Compound  Case  Functional  Remark  Result
bare (110) face of tungsten  reaction AlMe2(OiPr) → AlC4H10O* + CH3* (AlMe2(OiPr) = isopropoxodimethylaluminium) at a full inhibitor layer of acetylacetone (enol) (bound by Hacac → C5H7O2* + ½ H2; 2.7 per nm²), less one molecule per cell,, surface cell area 1.48 nm², p = 10 Pa  transition-state theory on rev-vdW-DF2//r²SCAN+rVV10  not checked against measurements; from a constrained structure, not a true saddle; with estimated vibrations  decadic logarithm of the reverse reaction rate constant, k in s⁻¹, at 250 °C 9.9; log10 of the forward turnover frequency in s⁻¹ at 250 °C, neglecting the reverse reaction 4.3
bare (100) face of TiN  reaction BuCHCH2 → C6H11* + H* (by C-H scission, on the surface's metal atoms; BuCHCH2 = 1-hexene), surface cell area 1.16 nm², p = 10 Pa  transition-state theory on optB88-vdW//r²SCAN+rVV10  r2SCAN+rVV10 missed its lab check on sticking probabilities  decadic logarithm of the reverse reaction rate constant, k in s⁻¹, at 250 °C 5.3; log10 of the reaction probability per surface collision at 250 °C -8.8
bare (0001) face of ruthenium  reaction HfCp(NMe2)3 → C11H22HfN3* + H* (by C-H scission; HfCp(NMe2)3 = (cyclopentadienyl)tris(dimethylamido)hafnium) at a full inhibitor layer of hexafluoroacetylacetone (enol) (bound by Hhfac → C5HO2F6* + ½ H2; 2.5 per nm²), less one molecule per cell,, surface cell area 1.57 nm², p = 10 Pa  transition-state theory on optB88-vdW//r²SCAN+rVV10  not checked against measurements; a product has no bond to the surface, and might desorb; with estimated vibrations  decadic logarithm of the reverse reaction rate constant, k in s⁻¹, at 250 °C 7.3